First-principles data

With r²SCAN, we obtain for NaAgCdAs2 in I-4m2 a net magnetic moment of 0.00 μB per atom.
Calculations on YGa₂ in P6/mmm, hexagonal with GGA-PBEsol yield a net magnetic moment of 0.00 μB per atom.
With r²SCAN, we obtain for W₂B₂O₉ in Cmm2, orthorhombic a net magnetic moment of 0.00 μB per atom.
With GGA-PBE, we obtain for Tl₅Se₂I in I4/mcm, tetragonal a net magnetic moment of 0.00 μB per atom.